First-principles data

Q: What does DFT (r2SCAN) give for EuSiN2 (P2_1/c, monoclinic)?
A: The shear modulus is 38 GPa and the Young's modulus is 101 GPa.

Q: What does r2SCAN+rVV10 give for the point defect Ag_i in SnInScHgS6 (I4_1md, tetragonal) (remark: may include the filling of a band)?
A: The binding energy of one added Ag atom is 0.10 eV.

Q: What does r2SCAN+U give for Rh2Ni12O15 (C2/m, monoclinic)?
A: The largest atomic moment is 1.66 μB, the magnetisation is 0.00 T and the lead of parallel spins over the best other order is -83 meV per magnetic atom.

Q: What does DFT (r2SCAN) give for BiIrMo3O12 (R-3)?
A: The magnetic moment is 0.00 μB per atom.

Task: estimate the DFT (r2SCAN) result for Al2Ag6Mg (P-3m1, trigonal).
Answer: volume 17.1 Å³ per atom

Q: What does DFT (r2SCAN) give for Cu8MgSc3 (10-10) (P3m1, trigonal)?
A: The surface energy is 1.51 J/m².

Task: estimate the DFT (r2SCAN) result for MoCeO4Cl (C2/m, monoclinic) (remark: the magnetic order is undecided).
Answer: largest atomic moment 0.93 μB and magnetisation 0.00 T

Task: estimate the DFT (r2SCAN) result for the (10-11) surface of Sr3PbGa2Ta2O12 (R-3).
Answer: surface energy 1.20 J/m²